Calculated properties

BaScON [P4/nmm] / r2SCAN+rVV10 / volume 16.6 Å³/atom
Cs6Pb6Ti4Si2O21 [P-31m] / r2SCAN / volume 20.4 Å³/atom
PdO2 [Pnnm] / r2SCAN / volume 10.4 Å³/atom
MnRu3Ga4 [Im-3m] / r2SCAN / volume 13.6 Å³/atom
Si4B4O7N4H2 [C2] / r2SCAN / volume 12.1 Å³/atom
Co4AlGe3 [R3] / r2SCAN / volume 12.1 Å³/atom
Hf2CP [P63/mmc] / r2SCAN / volume 15.2 Å³/atom
Cs4Cd6OS7 [P1] / r2SCANh / volume 28.9 Å³/atom
WZn2Ga [P4/mmm] / r2SCAN / volume 14.3 Å³/atom
CaNiO3 [Pnma] / r2SCAN+U / volume 11.0 Å³/atom
Sr13Nd3Al8Ta8O48 [P1] / r2SCAN / volume 11.8 Å³/atom
Sr9Bi3Ir8O36 [R3] / r2SCAN / volume 15.4 Å³/atom